crystal	space group	case	functional	remark	result	expt.
BeMg₇S₆Se₂	P3m1, no. 156	-	r2SCANh	-	calculated smallest direct gap 3.926 eV	-
Ti₂Br₃ClI₂	Pm, no. 6	-	HSE06+D3	-	calculated smallest direct gap 1.593 eV	-
ZnY₂SiN₄	I4̄2m, no. 121	-	GW (G0W0 from r2SCAN)	-	calculated smallest direct gap 2.947 eV	-
Cu4I3Cl	P-43m	-1.5% biaxial strain in the (001) plane	DFT (r2SCAN)	-	calculated smallest direct gap 1.354 eV	-
AgC₆F₅	Cmcm, no. 63	-	r2SCAN-L	-	calculated smallest direct gap 3.551 eV	-
AlB5N4P2	P-6m2	-	evGW0@r2SCAN	-	calculated smallest direct gap 1.869 eV	-
S	Pnnm, no. 58	biaxially strained by +3% in the (001) plane	r2SCANh	-	calculated smallest direct gap 3.311 eV	-
C7H8Te	P21	-	HSE06+D3(BJ)	-	calculated smallest direct gap 3.640 eV; orientationally averaged effective hole mass (harmonic average) 2.416 m_e	-
CsNaMg₂P₂	P4mm, no. 99	-	hybrid DFT (HSE06)	-	calculated smallest direct gap 1.887 eV	-
Cd₃Mg₃S₂Se₄	P3m1, no. 156	-	DFT (r2SCAN)	-	calculated smallest direct gap 1.787 eV	-
Sr2GeS3	C2/c	-	DFT (r2SCAN)	-	calculated smallest direct gap 2.785 eV	-
InSb	-	-	DFT (r2SCAN)	doubtful: the gap is so narrow that the bands may be crossed or inverted	calculated smallest direct gap 0.015 eV	band gap 0.18 eV (sphalerite, at Γ)